{"formula": "free-standing (110) slab of polar orthorhombic (Pca21) ZrO₂ with 8 cation layers", "case": "polar axis ∥ c, double-sided HCl adsorption at 3 per 37 Å² per face", "xc": "one-shot HSE06 on r2SCAN+rVV10 orbitals and geometries", "remark": "not checked against measurements; sensitive to the arrangement of H; the k-mesh can miss a band edge", "E_vac − E_VBM averaged over both surfaces [eV]": 8.86, "E_vac − E_CBM averaged over both faces [eV]": 3.77, "theoretical electronic band gap (counting any surface states) [eV]": 5.1}
{"formula": "free-standing (100) slab of tetragonal (P42/nmc) Hf₀.₅Zr₀.₅O₂ with 8 cation layers", "case": "hkl for a 3.6 × 3.6 × 5.2 Å cell, Hf/Zr planes alternating, 2 × (O → 2 F) per face per 37 Å²", "xc": "one-shot HSE06 on r2SCAN+rVV10 orbitals and geometries", "remark": "this method missed its lab check; it may have no barrier to the lower form; only metastable; the k-mesh can miss a band edge", "ionization energy (IE) from the bulk VBM to the mean vacuum level of the two faces [eV]": 10.61}
{"formula": "a free-standing (001) film of 6 cation layers cut from polar orthorhombic (Pca21) HfO2", "case": "polar axis c, with 1 × (O replaced by N on the positive face and O replaced by F on the negative face) per 26 Å² cell", "xc": "HSE06 on r2SCAN+rVV10 geometries", "remark": "not checked against measurements; the k-mesh can miss a band edge", "ionisation energy of the positively polarised face [eV]": 7.63, "IE of the P⁻ face [eV]": 7.92, "depth of the conduction band minimum below the vacuum level of the positive polar face [eV]": 2.89, "electron affinity (negative polarization face) [eV]": 3.18, "theoretical electronic band gap (counting any surface states) [eV]": 4.7}
{"formula": "a free-standing (010) film of 4 cation layers cut from brookite (Pbca) TiO2", "case": "indexed on a 9.2 × 5.4 × 5.1 Å cell, bare", "xc": "r2SCAN+rVV10", "remark": "the same calculation in HSE06 missed its lab check; the k-mesh can miss a band edge", "ionization energy (IE) from the bulk VBM to the mean vacuum level of the two faces [eV]": 7.37}